Simulation summary

HSE predicts that AlBO3 in C2/c has a theoretical minimum vertical gap between the valence and conduction bands of 8.89 eV and a D_calc of 3.83 g/cm^3.